First-principles data

We ran r2SCAN meta-GGA on a TaW(100) slab (Cmmm) (6.4-Å-thick slab) and found that its surface energy γ is 3.78 J/m².